| crystal | symmetry | functional | nearest neighbours (Sm–Rh) [Å] | nearest neighbours (Mg–Mg) [Å] | nearest neighbours (Sm–Mg) [Å] |
|---|---|---|---|---|---|
| Sm4MgRh | F-43m | r2SCAN meta-GGA | 2.86 | 3.11 | 3.38 |